DFT (r2SCAN) predicts that Ti₇MnO₁₆ in Pmm2 (remark: the magnetic order is undecided) has a net magnetization of 0.1 μB per atom.

DFT (r2SCAN) predicts that Al₃HgIr₂ in P4/nmm (remark: the magnetic order is undecided) has a net magnetization of 0.0 μB per atom.